SrAu$_2$GaSn (Imm2) by PET-MAD-S 1.6 (machine-learned potential) (remark: without LO-TO splitting) => highest zone-center phonon frequency 204 cm-1